When Rh_2/RuO<sub>2</sub>(110) (clean surface) (lowest form found, unreacted with the surface) is calculated with r2SCAN+rVV10 (remark: this method missed its lab check; the intact adatom is only metastable; the slab's magnetism may be an artefact), the per-atom dissociation energy of the supported cluster into isolated adatoms is 0.47 eV and the dissociation energy for loss of one atom as an isolated adatom is 0.93 eV.
We ran DD-RSH-CAM on Ag<sub>Al</sub> in monoclinic Al<sub>7</sub>BN<sub>8</sub> [Cm, no. 8] (an ordered alloy, on the 4b site with 4 N neighbours at a mean 1.90 Å) (remark: less sure for a partly filled d or f shell) and found that its (−2/−1) defect level above the top of the valence band is 2.65 eV and its (−2/−1) defect level below the bottom of the conduction band is 3.24 eV.